Calculated properties

[r2SCAN] O at the Σ5 (210)[001] symmetric tilt grain boundary in bcc W, 1.11 solute atoms per nm² (remark: this method missed its lab check): E_seg at the most stable site (reference: most stable site in bulk W, negative = bound) = -3.41 eV